First-principles data

- wurtzite-structure AlN with 33.3% of its cation sites occupied by In, (0001) film, ε<sub>xx</sub> = ε<sub>yy</sub> = +3%, single SQS cell (Al<sub>32</sub>In<sub>16</sub>N<sub>48</sub>): r2SCAN (remark: not checked against measurements) lattice constant a 3.345 Å, lattice constant c 5.133 Å